Simulation summary

r2SCAN with spin-orbit coupling predicts that chalcopyrite copper aluminium ditelluride has an overall weight of one spin axis in the VB-edge spin texture with the r2SCAN meta-GGA of 50 %, a r2SCAN spin splitting at the conduction band minimum of 0.000 meV, a CBM k-linear spin-splitting strength (r2SCAN+SOC) of 0.03 eV Å, a Rashba character of the spin texture around the conduction band minimum in r²SCAN of 0.00 % and a valley splitting energy at the top of the valence band with the r2SCAN meta-GGA of 0.000 meV.